crystal	space group	system	method	remark	result
hafnium niobium nitride Hf<sub>7</sub>Nb<sub>2</sub>N<sub>9</sub>	Fm-3m	-	DFT (PBEsol)	-	average volume per atom 11.2 Å3/atom
Rb<sub>3</sub>Au intermetallic	Cmcm	-	r2SCAN+rVV10	-	total magnetic moment per atom 0.00 Bohr magnetons per atom
KW<sub>5</sub>ReSbTe<sub>7</sub>	P1	-	a learned potential, on a structure that the potential relaxed and DFT didn't	-	V<sub>MLIP</sub> (MLIP-relaxed geometry, not DFT-relaxed) 25.13 Å3/atom; formation energy from a machine-learning potential on its own relaxed structure without DFT relaxation -0.102 eV per atom; machine-learned force field energy above the hull of competing phases (MLFF-optimised geometry, not optimised by DFT) 127 meV per atom
sodium zinc titanium oxide Na<sub>2</sub>ZnTiO<sub>4</sub>	Pc	-	r2SCAN meta-GGA	-	elastic shear modulus 27 GPa; E 72 GPa
Ba<sub>3</sub>Cu<sub>2</sub>Sc<sub>2</sub>O<sub>5</sub>Te<sub>2</sub>	I4/mmm	(001) facet	r2SCAN meta-GGA	may be polar	surface energy 1.19 J/m^2
thorium titanium oxide ThTiO<sub>4</sub>	I4<sub>1</sub>/a	gap: HSE06, wavelength: 589, thickness: 500	r2SCAN with independent particles and HSE06's gap, where absorption reaches 1 per μm	by direct transitions alone, 0.11 eV above the indirect gap	absorption onset (α = 1 μm⁻¹) 5.55 eV
yttrium iron boride YFeB<sub>2</sub>	Pnma	(011) facet	r2SCAN meta-GGA	-	surface energy 2.02 J/m^2
SrPb5Cu2S7	P1	-	r2SCAN meta-GGA	-	calculated density 6.66 g cm⁻³; formation energy with respect to competing phases 34 meV per atom; energy of cohesion 3.73 eV per atom